At the PBE level, HfW2TiSi4 (space group No. 6) (biaxial ε_∥ = -0.5%, (001) plane) shows a density of states within about 0.2 eV of the Fermi level of 0.360 states/eV per atom.
At the PBEsol level, PbSi3C2Ge2 (space group No. 156) (P = 6 GPa) shows a density of states within about 0.2 eV of the Fermi level of 0.180 states/eV per atom.
According to PBE, Ir4CoCu4Al7 (space group No. 35) has a net moment of 0.15 μB/atom.
At the PET-OMat-S+D3(BJ) (machine-learned potential) level, In2GaAlSb4 (space group No. 115) shows an energy of formation of -0.04 eV/atom.